Computed values

Mo grain-boundary diffusion in bcc W, Σ9 (114)/[1-10] symmetric tilt boundary by DFT-PBEsol (remark: the same calculation in r2SCAN missed its lab check) => ΔE for moving the solute from its most stable bulk W site to the segregation site (negative = downhill) -0.16 eV